DFT results

[PET-MAD-S 1.6 (machine-learned potential)] Cd5S2SeTe2 [R-3m]: bulk elastic modulus = 63 GPa